compound; system; method; remark; relative electronic energy of the singlet (triplet = 0) [eV]
gaseous MoO(Me-amd)⁻; triplet, anion of: (N,N'-dimethylacetamidinato)oxomolybdenum; B2GP-PLYP-D3(BJ)//ωB97X-D3(BJ); "the singlet is spin-contaminated, so the true gap is probably about twice this; a ground state's spin is unsure; spin-contaminated"; -0.22
gaseous WH4; name: tungsten tetrahydride; ωB97M-V//ωB97X-D3(BJ); the singlet is spin-contaminated, so the true gap is probably about twice this; 0.40
gaseous Sb(OEt); name: ethoxoantimony; ωB97M-V//ωB97X-D3(BJ); the singlet is spin-contaminated, so the true gap is probably about twice this; 0.22
gaseous Nb(NMe2)2⁻; triplet, anion of: bis(dimethylamido)niobium; PBE0-D3(BJ)//ωB97X-D3(BJ); the singlet is spin-contaminated, so the true gap is probably about twice this; 0.29
gaseous BH(PH3); name: hydrido(phosphine)boron; ωB97M-V//ωB97X-D3(BJ); -; 0.25
gaseous TaH2Cl; name: chlorodihydridotantalum; r2SCAN-D4//ωB97X-D3(BJ); the singlet is spin-contaminated, so the true gap is probably about twice this; 0.16
gaseous NbOCl2⁻; triplet, anion of: dichlorooxoniobium; ωB97M-V//ωB97X-D3(BJ); "the singlet is spin-contaminated, so the true gap may differ much; a ground state's spin is unsure"; 0.12
gaseous RuH2Cl2; name: dichlorodihydridoruthenium; B2GP-PLYP-D3(BJ)//ωB97X-D3(BJ); the singlet is spin-contaminated, so the true gap is probably about twice this; 0.34
gaseous TiI⁺; triplet, cation of: titanium monoiodide; r2SCAN-D4//ωB97X-D3(BJ); the singlet is spin-contaminated, so the true gap is probably about twice this; 0.52
gaseous Ir(CNMe)⁺; triplet, cation of: (methyl isocyanide)iridium; B2GP-PLYP-D3(BJ)//ωB97X-D3(BJ); the singlet is spin-contaminated, so the true gap is probably about twice this; 0.25
gaseous Ir(EtCp); name: (ethylcyclopentadienyl)iridium; ωB97M-V//ωB97X-D3(BJ); -; 0.39
gaseous NiBr(NH2); name: amidobromonickel; ωB97M-V//ωB97X-D3(BJ); the singlet is spin-contaminated, so the true gap is probably about twice this; 0.52
gaseous Sb(vinyl); name: vinylantimony; r2SCAN-D4//ωB97X-D3(BJ); the singlet is spin-contaminated, so the true gap is probably about twice this; 0.26
gaseous Mo(NtBu)F⁺; triplet, cation of: (tert-butylimido)fluoromolybdenum; ωB97M-V//ωB97X-D3(BJ); the singlet is spin-contaminated, so the true gap is probably about twice this; 0.37
gaseous Ni(MeCp)2; name: bis(methylcyclopentadienyl)nickel; B2GP-PLYP-D3(BJ)//ωB97X-D3(BJ); the singlet is spin-contaminated, so the true gap is probably about twice this; 0.41
gaseous Ti(NMe2)⁺; triplet, cation of: (dimethylamido)titanium; PBE0-D3(BJ)//ωB97X-D3(BJ); the singlet is spin-contaminated, so the true gap is probably about twice this; 0.41